First-principles data

Q: What does DFT (PBEsol) give for As substituting for S in Sc2GeS (space group R-3m) (1 in 7)?
A: The density of states within about 0.4 eV of the Fermi level is 0.362 states/eV per atom.